We ran optPBE-vdW on a (1 0 0) slab of Rh$_2$AgGa$_2$ [#127] (3.5 Å thin film) (remark: doubtful: it includes the strain energy of another functional's geometry) and found that its surface energy is 1.54 J/m2.

We ran WC on a (1 1 0) slab of Ba$_2$SrCa [#99] (6.8 Å thin film) and found that its surface energy is 0.57 J/m2.

When a (10$\bar{1}$0) slab of Sc$_2$TiZn$_6$ [#191] (12.8 Å thin film) is calculated with r²SCAN, the surface energy is 1.64 J/m2.

When a (0 1 0) slab of Pd$_5$Ag [#65] (11.7 Å thin film) is calculated with r2SCAN+D3(BJ)-ATM+SOC (remark: doubtful: it includes the strain energy of another functional's geometry), the surface energy is 1.99 J/m2.

When a (0 1 0) slab of BaSr$_2$RhO$_5$ [#71] (11.9 Å thin film) is calculated with PET-OMat-S (machine-learned potential), the surface energy is 1.18 J/m2.

We ran r²SCAN on a (1 1 0) slab of Sr$_3$Bi$_2$O [#63] (7.5 Å thin film) and found that its surface energy is 0.67 J/m2.

We ran PET-OMAD-S (machine-learned potential) on a (11$\bar{2}$0) slab of Hf$_2$Ta$_2$C$_3$ [#160] (8.0 Å thin film) and found that its surface energy is 3.22 J/m2.

We ran r2SCAN+SOC on a (1 1 1) slab of L12 TaRh$_3$ [#221] (13.3 Å thin film) and found that its surface energy is 2.62 J/m2.

When a (0 1 0) slab of SrPt$_2$InSb [#11] (9.0 Å thin film) is calculated with HSE12s+SOC (remark: doubtful: it includes the strain energy of another functional's geometry), the surface energy is 0.81 J/m2.

When a (1 0 1) slab of Mo$_4$BSi [#124] (7.4 Å thin film) is calculated with GGA-PBEsol, the surface energy is 2.88 J/m2.

When a (3 1 1) slab of Pd$_3$In [#221] (4.8 Å thin film) is calculated with HISS (remark: doubtful: it includes the strain energy of another functional's geometry), the surface energy is 1.41 J/m2.

We ran vdW-DF3-opt2 on the (100) surface of Zn6S5Te [C2] (17.4 Å film) (remark: doubtful: it includes the strain energy of another functional's geometry) and found that its surface energy is 0.60 J/m2.

We ran r²SCAN on a (1 0 0) slab of La$_2$Rh$_2$Au [#127] (7.4 Å thin film) and found that its surface energy is 1.15 J/m2.

When the (110) surface of Ta2Ru3IrAl2 [P4mm] (10.8 Å film) is calculated with mBEEF (remark: doubtful: it includes the strain energy of another functional's geometry), the surface energy is 2.22 J/m2.

When a (1 1 0) slab of chalcopyrite GaAlAs$_2$ (6.0 Å thin film) is calculated with HISS+SOC (remark: doubtful: it includes the strain energy of another functional's geometry), the surface energy is 0.89 J/m2.

When a (0 0 1) slab of Au$_3$Cu$_2$ [#12] (13.4 Å thin film) is calculated with r²SCAN, the surface energy is 1.17 J/m2. In the lab, Cu0.4Au0.6 (alloy) shows a mean surface energy of 0.91 J/m² (1123 K).

We ran HSE on a (10$\bar{1}$0) slab of BaCa$_3$Pd [#194] (14.1 Å thin film) (remark: doubtful: it includes the strain energy of another functional's geometry) and found that its surface energy is 0.36 J/m2.

We ran HSE on a (0 1 0) slab of Pd$_2$B [#58] (10.2 Å thin film) (remark: doubtful: it includes the strain energy of another functional's geometry) and found that its surface energy is 1.63 J/m2.

When a (1 1 0) slab of MnCoGa [#107] (8.3 Å thin film) is calculated with HSE (remark: doubtful: it includes the strain energy of another functional's geometry), the surface energy is 1.38 J/m2.

When a (0 1 0) slab of In$_8$GaBi$_2$ [#71] (8.0 Å thin film) is calculated with r²SCAN, the surface energy is 0.34 J/m2.

When a (10$\bar{1}$0) slab of Y$_3$Pt$_2$AgIn$_3$ [#189] (13.3 Å thin film) is calculated with MACE-MPA-0 (machine-learned potential), the surface energy is 1.14 J/m2.

When the (11-20) surface of Sc2N [P63mc] (8.0 Å film) is calculated with r²SCAN (remark: doubtful: the cells may differ in a second way, such as a distortion that only some of them made, so their differences needn't come from the stated change), the surface energy is 1.73 J/m2.

We ran r2SCAN+rVV10 on a (0 0 1) slab of Ti$_2$Ni$_3$ [#63] (8.5 Å thin film) (remark: doubtful: it includes the strain energy of another functional's geometry) and found that its surface energy is 2.30 J/m2.

When a (1 1 0) slab of Hf$_5$ZrCo$_4$ [#123] (4.4 Å thin film) is calculated with r²SCAN, the surface energy is 1.93 J/m2.